{"formula": "tetragonal ZrO2:Lu,Ta (P42/nmc, 3.12% Lu and 3.12% Ta relative to all cations)", "case": "σ = 0, single SQS configuration, Zr30LuTaO64", "xc": "GGA-PBEsol", "remark": "not checked against measurements", "⟨ε∞⟩": 5.57}